TASK predicts that Ru₂As₂TeSe (P1̄, triclinic) (under 4 GPa pressure) has a computed band gap of 1.10 eV. DFT-LDA gives CrCa₂O₄ (I4/mmm, tetragonal) (+4.5% shear, axes [110] and [001]) a computed band gap of 0.00 eV. HSE gives RuRh₄ (R3̄m, rhombohedral) a computed band gap of 0.00 eV. HISS gives In₃Y₆O₂ (I4/mmm, tetragonal) a computed band gap of 0.00 eV. r²SCAN gives HgCd3S4 (R3m) a computed band gap of 0.86 eV. DFT-LDA predicts that SbS (P3̄m1, trigonal) (fixed BiS cell) has a computed band gap of 0.00 eV. HSE03 gives C₆H₆IP (P2₁/m, monoclinic) (under uniaxial strain of -1.6% in the [010] direction) a computed band gap of 3.34 eV. WC gives ZnPd (Pmmn, orthorhombic) a computed band gap of 0.00 eV. MS2 gives TaNb (Cmmm, orthorhombic) (fixed NbMo cell) a computed band gap of 0.00 eV. N12 predicts that FeIr₃ (Cmcm, orthorhombic) has a computed band gap of 0.00 eV. r²SCAN gives NiTiLa₂O₆ (R3̄, rhombohedral) a computed band gap of 2.30 eV. GGA-PBEsol predicts that TaNbNi2Si2 (Pmn21) (at 12 GPa) has a computed band gap of 0.00 eV. DFT-LDA gives ZrPbP₂O₈ (C2/m, monoclinic) (fixed BaZrP₂O₈ cell) a computed band gap of 3.69 eV. HSE gives TlCu2InCl6 (R-3) (-2.25% uniaxial strain along [11-20], other dimensions held) a computed band gap of 2.93 eV. HSE predicts that Al₂S₃ (C2/c, monoclinic) has a computed band gap of 1.78 eV. In experiments on Al2S3 (wurtzite), the band gap is 4.1 eV (298 K). r²SCANh predicts that BiOF (R3̄m, rhombohedral) (+4.5% shear, axes [11̄00] and [0001]) has a computed band gap of 4.20 eV. As measured, unstrained BiOF (matlockite (PbFCl) type, P4/nmm) has a band gap of 3.6 eV.